Simulation summary

Mo2TaB6 [P6/mmm]
functional: PBEsol
formation energy: -0.46 eV atom⁻¹

Zn3MgO4 [P3m1]
functional: PBEsol
formation energy: -1.79 eV atom⁻¹

NiCoRh5B3 [Cm]
functional: PBE
formation energy: -0.24 eV atom⁻¹

GaBAs2 [R3m]
functional: PBEsol
formation energy: 0.02 eV atom⁻¹

CaMg2Sb2 [P-3m1]
functional: PBEsol
formation energy: -0.72 eV atom⁻¹

TaBiPb2O6 [Amm2]
functional: PBE
remark: doubtful: it includes the strain energy of another functional's geometry
formation energy: -1.65 eV atom⁻¹

Al2Cu2CoTi [Amm2]
functional: PBE
formation energy: -0.27 eV atom⁻¹

low quartz (silicon dioxide)
functional: RPBE
formation energy: -2.65 eV atom⁻¹
experiment: formation enthalpy -217 kcal/mol (α-quartz)

Al3B5As8 [Pm]
functional: LDA
remark: doubtful: it includes the strain energy of another functional's geometry
formation energy: 0.17 eV atom⁻¹

SnRbCsCl6 [F-43m]
functional: PBEsol
formation energy: -1.57 eV atom⁻¹

PtLi2 [P6/mmm]
functional: PET-OMat-S (machine-learned potential)
formation energy: -0.55 eV atom⁻¹

Mg2Zn3Se5 [R3m]
functional: PBEsol
formation energy: -0.87 eV atom⁻¹